Computed values

DD-PBE0 gives one F atom replacing one O atom in amorphous In-Ga-Zn oxide (In:Ga:Zn atomic ratio 10:1:1) (at an O site originally bonded to Ga at 1.83 Å, Zn at 1.94 Å, In at 2.13 Å, Fermi level at the conduction band minimum, against ½F2 and ½O2) (remark: a learned potential made the glass; not checked against measurements; one site in one model; may include the glass's own relaxation) an E^f (q = +1) of -1.45 eV.